First-principles data

Formula, Space group, Theory, Result
Sb2 Sc5 Si2 (100), Cmce, the study of adsorption in HSE06+D4 (starting from r2SCAN's structures), E_ads(O) from HSE06+D4 -2.33 eV
Al9 Ca3 Te20 Zn3, R3, r2SCAN, average volume per atom 32.4 Å3/atom
Sr3Ga3Ge2SbO14, P321, DD-r2SCANH with spin-orbit coupling, difference between the lowest direct and fundamental band gaps (E_dir − E_g) in DD-r2SCANH 0.12 eV
K2Mo2O7, Cmce, r2SCAN, theoretical band gap 3.54 eV